| Compound | Space group | System | Functional | Remark | Result |
|---|---|---|---|---|---|
| P-3m1 HfS2 doped with 1.7×10^21 cm^-3 N on S sites (5.56% substitution) | - | bulk layered crystal, periodic array of neutral dopants, at the undoped r2SCAN+rVV10 lattice, no spin-orbit coupling | r2SCAN on r2SCAN+rVV10 geometries | not checked against measurements | band velocity renormalization v/v_undoped at the Fermi surface (corrected for Brillouin-zone folding) 0.86; spectral weight of the band crossing E_F after unfolding 91 %; N-derived fraction of the band at the Fermi level E_F 1.9 %; projected weight of the undoped band on the atom to be replaced, at the Fermi surface 5.1 % |
| N-for-Si substitution near the Si4O5N2/Si(001) interface | - | 3.9 Å into the Si from interface 1 | TASK | one site in one model; one charge is only metastable; the same calculation in HSE06 missed its lab check | Fermi energy relative to the Si VBM at which charge states +1 and 0 are equally stable -0.09 eV |
| α-quartz silicon dioxide | #154 | potassium-aluminum pair (K_i–Al_Si), charge +1, spin 1/2, about C1 symmetry, nucleus: Si with 4 O at 1.59 to 1.67 Å, 1.67 Å from the atom with the most spin | r2SCAN on HSE06 geometries | HSE06, which gave the structure, may spread the hole too far | N↑ − N↓ in the atom's Voronoi cell -0.007 electrons |
| CH3NCCH2 adsorbed on Al/Cu-terminated η2-CuAl(001) (axes b < c < a) | - | - | r2SCAN+rVV10//rev-vdW-DF2 | the same calculation in rev-vdW-DF2 missed its lab check | adsorption energy ΔE_ads (exothermic negative) -2.88 eV; formation energy w.r.t. CH4(g) + NH3(g) + H2(g) 2.81 eV |
| CdMg3Te4 | #215 | substitutional antimony on the cadmium site (SbCd), an ordered alloy, with the pure elements as reservoirs | r2SCAN+rVV10 with HSE06 band edges | not checked against measurements | defect formation energy E^f for a mid-gap Fermi level 2.17 eV; defect charge state q (E_F at midgap) 1 e |
| reaction HfCp2N* + H* → HfCpN* + CpH* on Hf/N-terminated HfN(100) | - | - | optB88-vdW//rev-vdW-DF2 | the same calculation in rev-vdW-DF2 missed its lab check; an adsorbate's ring lies on the surface, and has nearly left its metal; the saddle is only one stage's, and another may be higher; the barrier may be far too high, as the path may not begin at the reactant's lowest pose; DFT didn't follow the whole path | energy barrier measured from the isolated adsorbed reactants 2.17 eV |
| protonolysis reaction SiBrI3(g) + HI(g) → SiI4(g) + HBr(g) | - | - | ωB97X-D3(BJ) | - | Si–Br bond distance (reacting bond, first reactant) 2.19 Å; first-reactant Mayer bond order for the Si–Br bond that undergoes reaction 1.23; Hirshfeld charge q_Si in reactant 1 0.18 e; reacting H-I bond distance in reactant 2 1.61 Å; second-reactant Mayer bond order for the H–I bond that undergoes reaction 0.99 |
| Si0.5Ge0.5(100), dimers OH-terminated on Si and H-terminated on Ge, alternating sides along the row | - | band of the symmetric Si-C stretch of CH3 bonded to Si (mixed with the symmetric Si-O stretch of O bonded to two Si; the higher in wavenumber of 2 such; one mode per cell) at the reacting site after the step O-H* + SiMe3(NMe2) → O-SiMe3* + HNMe2, 1.2 nm² cell | rev-vdW-DF2 | not checked against measurements; one random arrangement of the alloy; the product may have lower forms | infrared intensity per cell for polarization perpendicular to the surface 0.1 km/mol |
| HfO2 in non-crystalline form | - | reaction Hf-O + H2S → Hf-SH + H-O of one molecule with one Hf-O bond, at one 2.12 Å bond picked for a low transition state, with the attacked Hf bonded to 7 O, and the leaving O to 3 Hf at angles of 103° and 141° to the bond | rev-vdW-DF2 on r2SCAN+rVV10 geometries | barely checked against measurements; a learned potential made the glass; other bonds change too; probably about 0.2 eV too low, to judge by coupled cluster on molecules; the search is unsure in glasses with a metal; the attacked bond doesn't fully break; a higher saddle may lie on the way | E(TS) − E(free molecule) − E(empty glass) 1.37 eV; energy barrier relative to the most stable pre-reaction complex at the bond 0.90 eV |
| iridium | #225 | cleavage along a (111) plane doped with Ru at Ir sites, 3.91 Ru per nm² or 1 per 4 primitive cells of the plane, neutral cell, cut between atomic planes 2.22 Å apart | RPBE on rescaled r2SCAN geometries | the same calculation in r2SCAN missed its lab check; may be of another magnetic state | E_seg per Ru atom (bulk → relaxed cleavage surface, negative values weaken cohesion) 0.25 eV; relative change in relaxed cleavage energy compared with the pristine crystal 3.7 % |
| rutile stannic oxide | #136 | substitutional iron on the tin site (FeSn), charge -1, 5 unpaired electrons, no free-carrier scattering, 1e20 defects/cm³ | HSE06 (partly with r2SCAN force constants) + T-matrix and Boltzmann transport | the same calculation in r2SCAN missed its lab check on dopants that give free carriers; leaves out scattering by the defect's spin or reorientation | average inverse relaxation time for phonon-defect scattering at 1.5 THz (mass term only) 0.21 ns⁻¹; average inverse relaxation time for phonon-defect scattering at 2 THz (mass term only) 0.71 ns⁻¹; average inverse relaxation time for phonon-defect scattering at 3 THz (mass term only) 4.4 ns⁻¹; average inverse relaxation time for phonon-defect scattering at 4 THz (mass term only) 21 ns⁻¹; average inverse relaxation time for phonon-defect scattering at 6 THz (mass term only) 42 ns⁻¹; average inverse relaxation time for phonon-defect scattering at 8 THz (mass term only) 31 ns⁻¹ |
| Mo3Al | Pm-3n | Nb migration by the vacancy mechanism, on Mo's site, paired with a vacancy of Mo | optB86b-vdW on r2SCAN geometries | not checked against measurements; an upper bound; activation energies built on it missed their lab check | activation energy for migration in three dimensions 3.46 eV; maximum saddle-point energy of the dopant-moving jumps, with the lowest dopant–vacancy pair as zero 3.34 eV |
| entrance complex for the Ta(CH3)3Cl + CH3Cl abstraction channel of the gas-phase Ta(CH3)3Cl2 + CH3 reaction | - | doublet | ωB97X-D3(BJ) | - | length of the Ta–Cl bond that is cleaved in the reaction 2.33 Å; Mayer bond order of the Ta–Cl bond broken in the reaction 1.15; C–Cl separation for the bond created by the reaction 3.57 Å; Mayer bond order (MBO) of the C–Cl bond created during the reaction 0.00 |
| non-crystalline In-Ga oxide of metal composition In:Ga = 1:5 | - | O atom (bonded to 3 Ga; 2.71 Å from the defect) at an O vacancy holding one H (charge +1; as H on metal; the missing O was bonded to 1 In and 2 Ga; nearest metals Ga at 1.6 Å, Ga at 2.0 Å, In at 2.5 Å, Ga at 3.3 Å and Ga at 3.6 Å) | r2SCAN | such values missed their lab check; a learned potential made the glass | electric quadrupole coupling constant C_Q of the O-17 nucleus 4.38 MHz; EFG asymmetry parameter η 0.09 |
| F-doped amorphous Ga-Zn-O (one F_O, Ga:Zn = 1:1) | - | at an O site originally bonded to Ga at 1.86 Å, Ga at 1.87 Å, Zn at 1.93 Å, Fermi level at the conduction band minimum, against ½F2 and ½O2 | r2SCAN | a learned potential made the glass; not checked against measurements; one site in one model | formation energy at charge +1 -0.75 eV |
| reaction Mo((CH3)3CN)2(N(CH3)2)2* → Mo((CH3)3CN)(N(CH3)2)2* + (CH3)3CN* on Si-terminated tetragonal MoSi2(112) precovered with 4.8 Cl per nm² | - | 1.65 nm² cell | harmonic transition-state theory on rev-vdW-DF2 | this method missed its lab check on clean surfaces' barriers; the surface itself rearranges; the layer rearranges into a higher form than its reference, and a lower one may exist; only an estimate, as no saddle converged; may be too fast, as any rise to the separated fragments isn't counted | log10 of the forward rate coefficient in s⁻¹ at 200 °C -14.6; log10 of the forward rate coefficient in s⁻¹ at 300 °C -10.0; log10 of the forward rate coefficient in s⁻¹ at 400 °C -6.9; base-10 logarithm of the reaction probability per incident gas molecule at 300 °C, if not blocked by the layer -21.4 |